First-principles data

When AgCuPdAl (F-43m) is calculated with GGA-PBEsol, the lowest zone-centre optic mode frequency (negative when imaginary) is 134.3 cm⁻¹.